Simulation summary

TiRu3Al2 (P-3m1); LDA (remark: doubtful: it includes the strain energy of another functional's geometry); formation energy per atom -0.7 eV per atom
P3-NaVS$_{2}$; LDA; DOS within ~0.2 eV of E$_{F}$ 1.093 states/eV per atom; avg. Fermi velocity v$_{F}$ 0.833 10⁵ m/s; spin polarisation near the Fermi level 94.63 %; maximum atom-resolved spin moment 1.755 Bohr magnetons
rhombohedral LiNbO$_{3}$ (R3c, rhombohedral), starting from the R3c structure; HSE06@PBE; calculated band-gap energy 5.5 eV; vs expt.: optical gap = 3.7 eV (single crystal)
TaSi$_{6}$C$_{7}$ (R3m, rhombohedral); PBEsol; DOS within ~0.4 eV of E$_{F}$ 0.160 states/eV per atom
cesium potassium tin chloride CsKSnCl$_{6}$ (F-43m, cubic), uniaxial strain ε = -2.4% along [001]; PBE; electron effective mass 0.60 m_e
Fe2Pt (R32); r2SCAN+rVV10; DOS within ~0.2 eV of E$_{F}$ 0.822 states/eV per atom; spin polarisation near the Fermi level -63.02 %; maximum atom-resolved spin moment 3.017 Bohr magnetons
ilmenite TiFeO$_{3}$ (R-3, rhombohedral); PBE; DOS within ~0.2 eV of E$_{F}$ 0.396 states/eV per atom; spin polarisation near the Fermi level -100 %; maximum atom-resolved spin moment 3.555 Bohr magnetons; vs expt.: ordered moment = 4 μB (ilmenite, for Fe)
beta-NaS, +1.5% biaxial strain parallel to (11-20); GW (G0W0@PBEsol); calculated band-gap energy 2.8 eV